Calculated properties

Bi4O4TeSe (space group Cmmm)
functional: DFT (PBEsol)
incompressibility: 83 GPa

Li$_{2}$GeSe$_{2}$Te (space group Imm2, #44)
functional: DFT (PBEsol)
incompressibility: 28 GPa

In4P2AsSb (space group P3m1)
functional: DFT (PBEsol)
incompressibility: 56 GPa

BaAs$_{2}$Te$_{4}$ (space group R-3m, #166)
functional: DFT (LDA)
incompressibility: 52 GPa

Rb$_{2}$SrOsO$_{6}$ (space group Fm-3m, #225)
functional: SevenNet-l3i5+D3(BJ) (machine-learned potential)
incompressibility: 71 GPa

In$_{3}$Ga$_{3}$AlAs$_{7}$ (space group R3m, #160)
functional: PET-MAD-S 1.6 (machine-learned potential)
incompressibility: 60 GPa

Pd$_{4}$Ni (space group I4/mmm, #139)
functional: MEAM (force field)
incompressibility: 192 GPa

In$_{2}$GaN$_{2}$As (space group P3m1, #156)
functional: PET-OMAD-S (machine-learned potential)
incompressibility: 90 GPa

SrMg$_{4}$O$_{5}$ (space group C2/m, #12)
functional: MACE-MPA-0 (machine-learned potential)
incompressibility: 87 GPa

ordered In$_{0.5}$Ga$_{0.5}$S$_{0.75}$Se$_{0.25}$ (space group Cm, #8)
functional: HSE06+D3(BJ)
incompressibility: 37 GPa

ordered Ge$_{1.5}$Sn$_{0.5}$O$_{3}$ (space group R-3, #148)
functional: MACE-MPA-0 (machine-learned potential)
incompressibility: 90 GPa

Pd2CuAu (space group P4/mmm)
functional: EAM (force field)
incompressibility: 166 GPa